First-principles data

Compound & Symmetry & System & Method & Cell spin magnetic moment [μ_B] & Largest atomic spin magnetic moment [μ_B] \\
\hline
TiIn2CaO6 & R3, no. 146 & Hg at the In position (Hg_In) (site 2 of 2), 1 in every 14 substituted & r2SCAN & 1 & 0.167 \\